First-principles data

formula	case	theory	remark	estimated outward kinetic energy E_k retained by Si2Cl5 after ejection by a recoil of 3.445 eV [eV]
p(2×2)-reconstructed Si(100) slab (initially adsorbate-free, tilted dimers) with Cl added at a surface density of 13.5 nm⁻²	recoil ejection of SiCl3 from the surface, outward momentum normal to the surface imparted to the entire SiCl3 moiety, attached via 1 Si–Si bond with its Si lying 1.88 Å beneath the topmost atom, 1.18 nm² simulation cell, 0 K	r²SCAN molecular dynamics	not checked against measurements; may be off, as the trajectory didn't conserve energy well	0.10